At the DFT-PBEsol level, the Ge-vacancy pair (GeMo–VMo) in Mo (lowest-energy structure on the migration pathway) (remark: this method missed its lab check) shows a minimum principal component of the elastic dipole tensor (positive = expansive) of -13.6 eV, a second-largest principal component of the elastic dipole tensor (positive if the defect expands the lattice) of -12.4 eV and an elastic dipole tensor, max. principal value (> 0 for expansion) of -12.4 eV. According to optB88-vdW//r²SCAN+rVV10, the reaction Ta(NMe2)5 → Ta(NMe2)4* + NMe2* (Ta(NMe2)5 = pentakis(dimethylamido)tantalum) on pristine Cu(111) (A = 0.88 nm² per cell) (remark: not checked against measurements) has a reaction energy with the products still adsorbed, referenced to the separated reactants of -0.61 eV. According to DD-PBE0 on HSE06 geometries, a Fe-for-Si substitution (FeSi) in 4H-SiC (4H polytype, charge -2, spin 2, on the hexagonal site of Si, about Cs symmetry, nucleus: Fe with 4 C at 2.04 to 2.05 Å, part of the defect and with the most spin) (remark: sensitive to the k-mesh) has an integrated spin magnetization in the atom's Voronoi volume of 3.362 electrons. At the LAK on r²SCAN geometries level, a Ga atom (neighbours O at 1.84, 1.85 and 1.87 Å; H at 1.55 Å; nearest metal Zn at 2.94 Å; 1.55 Å from the defect) at interstitial H (charge -1; as H on metal; nearest metals Ga at 1.5 Å, Zn at 1.7 Å, Ga at 2.9 Å, Ga at 3.3 Å and Ga at 3.4 Å) in amorphous In-Ga-Zn oxide (In:Ga:Zn = 1:4:1) (remark: such values missed their lab check; a learned potential made the glass; usually not the lowest form at this charge; the sign means little, as η is near 1) shows a ⁷¹Ga QCC (C_Q) of 10.5 MHz and a η_Q of 0.93. According to HSE06 ΔSCF on r²SCAN+rVV10 geometries, a C atom (bonded to 3 H and C; one of 2 alike) of intact adsorbed iPrOH on clean Ge(100)-p(2×2) surface with asymmetric dimers (surface coverage 0.78 nm⁻²) has a C 1s binding energy (referenced to the vacuum level of the adsorbate-free surface, calibrated to one measured line) of 289.80 eV. At the rev-vdW-DF2 with HSE06 band edges level, a Ru-for-Y substitution (RuY) in cubic Y2O3 (Wyckoff 8a site with 6 O neighbours, mean distance 2.28 Å, chemical potentials set to the elemental phases) (remark: not checked against measurements) shows a defect formation energy E^f for a mid-gap Fermi level of 8.38 eV and a ground-state defect charge for E_F − E_V = E_g/2 of 1 e. At the PBE0-D3(BJ)//ωB97X-D3(BJ) level, an intermediate of the gas-phase ligand exchange InCl3 + AlH3 → InHCl2 + AlH2Cl (singlet, with both the old and the new bonds) (remark: not checked against measurements) shows a H(298 K) − ΣH(free reactants, 298 K) of -141.5 kJ mol⁻¹. At the HSE06-D3(BJ)//r²SCAN+rVV10 level, the reaction Sc* + 3 F* + 2 CH4(g) → Sc vacancy + ScF(CH3)2(g) + 2 HF(g) at a top Sc atom (originally bonded to 6 F) on ScF3(100) surface at a six-coordinate site (surface area of 1.62 nm² per cell) (remark: r2SCAN+rVV10 missed its lab check on which materials etch; includes a rearrangement of the surface; the vacancy's form may be peculiar to r2SCAN+rVV10) shows an overall reaction energy per atom removed of 10.21 eV. According to PBEsol ΔSCF on r²SCAN geometries, N on S's site next to a vacancy of S in 2H-WS2 (P63/mmc) (2H polytype, at the measured lattice, charge +1, atom: W with 1 N at 1.94 Å and 4 S at 2.37 to 2.38 Å, 1.9 Å from the defect) (remark: such values missed their lab check, which had only other elements; less sure, as charge may have moved towards the hole) has a W 4f BE shift vs. pristine crystal of 0.55 eV. According to RPBE on r²SCAN+rVV10 geometries, one Li atom on free-standing pristine monolayer h-BN, at 2% biaxial tension (remark: the same calculation in r2SCAN+rVV10 missed its lab check) has an E_bind at the most favourable binding site, free-atom reference, positive when bound of -0.06 eV and an energy at the top of the pass-through barrier, relative to the atom far from the sheet of 6.28 eV. According to HSE06 + Boltzmann transport with a constant relaxation time, orthorhombic LaSn2 (Cmmm) (after r2SCAN structural relaxation, unit cell with a < c < b) (remark: the same calculation in r2SCAN missed its lab check on Hall coefficients for a constant mean free path) has a low-field Hall coefficient R_0 for H ∥ a at T = 295 K of 5.93 ×10⁻¹⁰ m³/C, an ordinary low-field Hall coefficient R_H for B ∥ b at 295 K (negative for electrons) of -4.79 ×10⁻¹⁰ m³/C, a 295 K low-field ordinary Hall coefficient (B along c, electrons negative, holes positive) of 2.50 ×10⁻¹⁰ m³/C and an ordinary R_H at 295 K (low-field limit, directional average, negative if electron-like) of 1.21 ×10⁻¹⁰ m³/C. At the DFT-PBEsol level, polar orthorhombic (Pca21) HfO2 with Ce on 6.25% of the cation sites ((001)-oriented film at +2% epitaxial strain, biaxial, one Hf30Ce2O64 special quasirandom structure, uniform switching through the Pbcm phase, oxygen ions passing through the cation planes) (remark: not checked against measurements) shows a ferroelectric switching energy barrier of 169.6 meV per formula unit, an energy difference between the reversed and initial states at fixed dopant positions of -0.1 meV per formula unit and a half the switched polarization along c of 71.7 μC/cm².